Computed values

GGA-PBEsol run on W2Al2S7O in Imm2, orthorhombic finished: V/N = 17.4 Å³ per atom
HSE run on Cd6SSeTe4 in P3m1, trigonal finished: theoretical bandgap energy = 1.08 eV
r²SCAN+D3(BJ) run on RbLiSnCl6 in P312, trigonal, P = 2 GPa finished: lowest optical phonon frequency at Γ (imaginary shown as negative) = 40.46 cm^-1, average high-frequency dielectric constant = 2.771, mean long-wavelength refractive index = 1.665, birefringence n_∥ − n_⊥ relative to the optic axis = -0.061
OFR2 run on Sr2PdAl2Ga in P-6m2 finished: formation enthalpy = -0.50 eV per atom
LDA run on Sc3CPb in Pm-3m, cubic, cell parameters taken from Sc3BPb finished: density of states within about 0.2 eV of the Fermi energy = 0.535 states/eV per atom
revTPSS run on CaOBr in C2/m, monoclinic (remark: doubtful: it includes the strain energy of another functional's geometry) finished: formation enthalpy = -2.07 eV per atom
LDA run on Cs2MgI2Cl2 in I4/mmm, tetragonal finished: lowest optical phonon frequency at Γ (imaginary shown as negative) = 37.64 cm^-1, average high-frequency dielectric constant = 3.466, mean long-wavelength refractive index = 1.862, birefringence n_∥ − n_⊥ relative to the optic axis = 0.024
B3PW91 run on GaB2P3 in P3m1, trigonal finished: theoretical bandgap energy = 1.26 eV
r²SCAN run on tetragonal ZrO2 finished: C44 = 29.74 GPa, max. Γ phonon freq. (computed cell) = 702.5 cm^-1, Voigt-Reuss-Hill Poisson ratio ν_VRH = 0.329, v_L (polycrystal) = 6.918 km s⁻¹, isotropic aggregate V_S = 3.491 km s⁻¹, θ_D^el = 519.1 K; vs expt.: Poisson's ratio 0.31 (tetragonal, TZP ceramic); ZrO2 (phase not stated): longitudinal speed of sound 7020 m/s, or 7.02 km/s (ceramic, sample density 5.70 g/cm3), transverse speed of sound 3660 m/s (ceramic, sample density 5.70 g/cm3)
r²SCAN+SOC run on HfZrPtS6 in Cm, monoclinic (remark: doubtful) finished: hole effective mass (harmonic mean over directions) = 0.706 m₀
PBEsol+DMFT run on Lu2Mn3NiSn4 in C222, orthorhombic, cell parameters taken from Lu2Mn3NiGe4 finished: largest long-lived d-shell local moment in the paramagnetic state = 2.056 μ_B, largest equal-time local magnetic moment of any d shell = 2.620 μ_B
LDA run on TaRuCoMg in F-43m, cubic finished: formation enthalpy = -0.26 eV per atom